First-principles data

O at an interstitial site in amorphous In-Ga-Zn oxide (In:Ga:Zn = 1:1:2 at. ratio), mean over 4 sites with 2 Ga + 2 Zn around the defect's anion
functional: hybrid DFT (HSE06)
remark: a learned potential made the glass; not checked against measurements; it may sooner change its charge at some sites; a lower hop is often missed
lowest single-hop barrier (charge -2, the spare oxide ion moves on): 1.31 eV

H at an interstitial site in amorphous In-Ga-Mg oxide (In:Ga:Mg = 1:1:1 at. ratio), site-averaged
functional: hybrid DFT (HSE06)
remark: a learned potential made the glass; not checked against measurements; only 9 of 18 sites gave a value; a larger cell would probably lower r2SCAN's barrier at some sites
smallest single-jump barrier for metal-bonded H to form a hydroxyl group, charge state -1: 1.15 eV

F_i in a-In2O3, site-averaged
functional: DFT (r2SCAN)
remark: a learned potential made the glass; not checked against measurements; a lower hop is often missed; one hop doesn't show how mobile it is
lowest single-jump migration energy of F (charge -1): 0.94 eV

interstitial H in amorphous In-W oxide (In:W = 14:1), mean over sites
functional: DFT (r2SCAN)
remark: a learned potential made the glass; not checked against measurements
E_m,min for one proton hop to another O, q = +1: 0.59 eV

an O vacancy holding one H in amorphous In-Ga-Sn-Zn oxide (In:Ga:Sn:Zn = 2:1:1:2), mean over sites
functional: HSE06 (relaxed in HSE06)
remark: a learned potential made the glass; not checked against measurements; in r2SCAN it would probably ionise first at some sites
smallest single-jump barrier for metal-bonded H to form a hydroxyl group, charge state +1: 1.31 eV

a-In-Zn-O (In:Zn = 2:1) containing an O_i defect, site-averaged
functional: HSE06 (relaxed in HSE06)
remark: a learned potential made the glass; not checked against measurements; it may sooner change its charge at most sites; a lower hop is often missed
lowest single-hop barrier (charge -2, the spare oxide ion moves on): 0.95 eV
lowest single-hop barrier (charge 0, the O-O bond passes to another pair of O): 1.44 eV

a-In-La-O (In:La = 5:1) containing an H_i defect, site-averaged
functional: HSE06 (relaxed in HSE06)
remark: a learned potential made the glass; not checked against measurements; a larger cell would probably lower r2SCAN's barrier at some sites
smallest single-jump barrier for metal-bonded H to form a hydroxyl group, charge state -1: 1.17 eV

an O vacancy in amorphous InGaZnO4, mean over 4 sites with 3 In + 1 Zn around the O site
functional: hybrid DFT (HSE06)
remark: a learned potential made the glass; not checked against measurements
E_m,min for one vacancy hop, q = +2: 0.79 eV